{"formula": "PtRbCsH4", "sg": "I-4m2", "case": "+2% strain applied along the [100] axis", "xc": "optB88-vdW", "volume [Å³ per atom]": 22.2}
{"formula": "Zr3PdNiCuAl3", "sg": "P-6", "xc": "EAM (force field)", "remark": "doubtful: it relaxed to a cell whose proportions differ from the given one's by over 8%", "shear modulus (Hill average) [GPa]": 21.37, "Young's modulus (Hill average) [GPa]": 60.48, "elastic constant C11 [GPa]": 134.5, "elastic constant C12 [GPa]": 101.9, "elastic constant C13 [GPa]": 115.2, "elastic constant C33 [GPa]": 137.7}
{"formula": "AgMgCl3", "sg": "P21/m", "xc": "PET-OMAD-S (machine-learned potential)", "shear modulus (Hill average) [GPa]": 8.66, "Young's modulus (Hill average) [GPa]": 21.46, "energy relative to the R-3 structure [meV/atom]": 4.40, "Poisson's ratio (Hill average)": 0.239, "longitudinal speed of sound in a polycrystal [km/s]": 2.725, "transverse speed of sound in a polycrystal [km/s]": 1.595}
{"formula": "Cu4Sc3", "sg": "I4/mmm", "xc": "PBEsol", "transverse speed of sound in a polycrystal [km/s]": 2.616, "elastic Debye temperature [K]": 346.2}